Si–N bond cleavage in Si(CH3)2(NH2)-NHSiH3 (SiCN cluster model) by two HF molecules in aqueous solution, reactants plus 3 explicit H2O, preformed etchant complex conc. 1 M, associative mechanism by ωB97M-V/C-PCM//B3LYP-D4 (remark: this method missed its lab check) -> ΔG of the reactant complex vs. separated reactants (25 °C) -15.8 kJ/mol, first transition-state free energy with respect to infinitely separated reactants (silicon–fluorine bond formation and hydrogen transfer, 25 °C) 22.1 kJ/mol, Gibbs energy change from the separated reactants to the first intermediate (adduct) at 25 °C -25.2 kJ/mol, G(TS2, 2 H transfers) − G(separated reactants) at 25 °C -1.2 kJ/mol, ΔG(separated reactants → adduct Int2) at 25 °C -27.1 kJ/mol, free energy of the third transition state (Si-N bond breaking) with respect to the isolated reactants at 25 °C -4.9 kJ/mol
clean GaAs(001)-(2×4)β2, reaction CCl4(g) → CCl3* + Cl* (dissociative adsorption; CCl3 goes to the As atom and Cl to the Ga atom) at a threefold atom at the trench's edge and the dimer atom that it bears (bare Ga and bare As), A = 2.55 nm² per surface cell by r2SCAN+rVV10 (remark: this method missed its lab check on barriers; a carrier lies partly on the slab's underside; a spin crossing wasn't calculated; a structure isn't fully relaxed; its electronic state is in doubt; the path was followed in a higher electronic state) -> activation energy from the adsorbed state 0.32 eV, transition-state energy relative to the separated reactants -0.20 eV, reverse activation barrier Ea(rev) 2.08 eV, overall kinetic barrier (largest cumulative energy climb between any state and a later one) 0.32 eV
metathesis reaction TiF4 + TiCl4 → TiClF3 + TiCl3F in the gas phase by PBE0-D3(BJ) on a saddle from the learned potential OrbMol-v2 (remark: not checked against measurements; DFT didn't confirm this saddle) -> TS electronic energy relative to the isolated reactants (singlet surface, step 2 of 2) -8.8 kJ/mol
diamond cubic Si (Fd-3m), B on Si's site next to interstitial Si, net spin 1 μB at charge 0 and 0 μB at charge -1 by HSE06 (remark: one charge is never the lowest (negative U); such values missed their lab check) -> emission linewidth at 0 K for hole capture by the -1 charge state 0.16 eV